Calculated properties

Within r²SCAN, a (010)-oriented film of TaWMo2 (thickness: approx. 9 Å, indexing: ordered cell, substitution: Ti for outermost Mo) is found to have an electronic density of states near the Fermi level (within about 0.2 eV) of 1.026 states/eV per atom.
The (100) face of Ti2In5 [P4/mbm] (5.0 Å slab) was studied in r2SCAN+rVV10, where its electronic density of states near the Fermi level (within about 0.2 eV) equals 1.314 states/eV per atom.